Calculated properties

Q: What does GGA-PBEsol give for LuAlH6 (R-3m)?
A: The density is 5.537 g/cm^3, the avg. NN distance r<sub>NN</sub> is 1.777 Å, the cell length a is 6.078 Å, the lattice parameter c is 5.849 Å and the average of the 12 shortest interatomic distances from the Lu site is 2.221 Å.

Task: estimate the GGA-PBEsol result for tetragonal YSn<sub>3</sub> (P4/mmm).
Answer: density 7.380 g/cm^3, avg. NN distance r<sub>NN</sub> 3.264 Å, cell length a 4.616 Å, lattice parameter c 4.701 Å and average of the 12 shortest interatomic distances from the Y site 3.284 Å

Task: estimate the GGA-PBEsol result for cubic AuGeSb (P2<sub>1</sub>3).
Answer: density 9.934 g/cm^3, avg. NN distance r<sub>NN</sub> 2.622 Å, cell length a 6.396 Å and average of the 4 shortest interatomic distances from the Ge site 2.614 Å

Q: What does GGA-PBEsol give for tetragonal Rb<sub>3</sub>CrO<sub>4</sub> (I-42m)?
A: The density is 3.785 g/cm^3, the avg. NN distance r<sub>NN</sub> is 2.119 Å, the cell length a is 6.725 Å, the lattice parameter c is 7.225 Å and the average of the 4 shortest interatomic distances from the Rb site is 2.804 Å.